DFT results

Ga₅P₂As₂Sb [C2, #5], Ga-site In (InGa) (next to 2 As and 2 P), 1 out of 15 by PBEsol+D3 (remark: doubtful: it includes the strain energy of another functional's geometry) → substitution energy 0.35 eV
Pt₂W [Cmcm, #63], (001) surface, slab thickness = 4.5 Å by PBEsol → density of states within about 0.2 eV of the Fermi level 0.853 states/eV per atom